Computed values

CdHg2Zn2Se5 (space group R3m) was studied in HSE, where its heat of formation equals -0.60 eV atom⁻¹.

ZrMoNi2Ge4 (space group P4mm) was studied in MACE-MPA-0 (machine-learned potential), where its heat of formation equals -0.34 eV atom⁻¹.

Within AM05, Sr2AgO2Br (space group R-3m) (remark: doubtful: it includes the strain energy of another functional's geometry) is found to have a heat of formation of -1.97 eV atom⁻¹.

Within WC, CsKLi2ZrS4 (space group P2, No. 3) (remark: doubtful: it includes the strain energy of another functional's geometry) is found to have a heat of formation of -1.41 eV atom⁻¹.

thallium tin triiodide (space group R-3, No. 148) was studied in LDA (remark: doubtful: it includes the strain energy of another functional's geometry), where its heat of formation equals -0.78 eV atom⁻¹.

CaB2C2 (space group Pnnm) was studied in GGA-PBEsol, where its heat of formation equals -0.23 eV atom⁻¹.

Within SevenNet-l3i5 (machine-learned potential), LuPd2Ge2 (space group I4/mmm) is found to have a heat of formation of -0.73 eV atom⁻¹.

NaGaGeO4 (space group I-4, No. 82) was studied in revTPSS (remark: doubtful: it includes the strain energy of another functional's geometry), where its heat of formation equals -1.81 eV atom⁻¹.

Within PBEsol+D3(BJ), Ge5C3 (space group I-42m, No. 121) (remark: doubtful: it includes the strain energy of another functional's geometry) is found to have a heat of formation of 0.49 eV atom⁻¹.

Within WC, Mg4N2ClI (space group R-3m) (remark: doubtful: it includes the strain energy of another functional's geometry) is found to have a heat of formation of -1.02 eV atom⁻¹.

NbW2Mo2C5 (space group P3m1, No. 156) was studied in OFR2, where its heat of formation equals -0.26 eV atom⁻¹.

gallium niobate (space group I-4, No. 82) was studied in SCAN (remark: doubtful: it includes the strain energy of another functional's geometry), where its heat of formation equals -2.49 eV atom⁻¹.

Within rev-vdW-DF2, SrPd2SiAs (space group I4mm, No. 107) is found to have a heat of formation of -0.73 eV atom⁻¹.

Ag3BiS4 (space group I-42m) was studied in r2SCAN+SOC, where its heat of formation equals -0.07 eV atom⁻¹.

Within AM05, Ti2InS (space group R3m, No. 160) (remark: doubtful: it includes the strain energy of another functional's geometry) is found to have a heat of formation of -0.83 eV atom⁻¹.

In2Al4P3As3 (space group P3m1, No. 156) was studied in r²SCAN, where its heat of formation equals -0.56 eV atom⁻¹.